Calculated properties

A complex of titanium incorporated on the aluminum sublattice and yttrium incorporated on the aluminum sublattice (Ti(Al)–Y(Al)) in aluminium nitride (AlN) (charge 0, spin 1/2, about Cs symmetry, nucleus: Y with 5 N at 2.16 to 2.90 Å, part of the defect, 3.14 Å from the atom with the most spin) was studied in PBEsol on HSE06 geometries, where its spin density integrated over the atom's Voronoi cell equals 0.052 electrons.
An O atom (bonded to 4 Zn at 1.91 to 2.07 Å) in non-crystalline In–Ga–Zn oxide with [In]:[Ga]:[Zn] = 2:1:3 (pristine structure from quench run 4) was studied in HSE06 on r²SCAN geometries (remark: such values missed their lab check; a learned potential made the glass; the sign means little, as η is near 1), where its ¹⁷O QCC (C_Q) equals -1.49 MHz.
Within LAK on r²SCAN geometries, the F-43m phase of AlAs with C-for-As substitution at 6.25% of the As positions (doping level 1.4×10²¹ cm⁻³) (without spin-orbit coupling, periodic arrangement of neutral dopant atoms, undoped bulk r2SCAN cell dimensions) (remark: not checked against measurements) is found to have an rms hole–defect scattering matrix element of the dopant multiplied by supercell volume Ω, for q = 0.78 Å⁻¹ at 0.18 eV from the valence band maximum of 60 eV Å³.
the reaction Al(CH3CH(CH2)CH3)(Me-amd)* → Al(Me-amd)* + CH3CH(CH2)CH3* on Al/Ru-terminated RuAl(110) (Me-amd: N,N'-dimethylacetamidinate) was studied in optB88-vdW//rev-vdW-DF2 (remark: the same calculation in rev-vdW-DF2 missed its lab check), where its forward activation barrier from the adsorbed reactant equals 0.39 eV.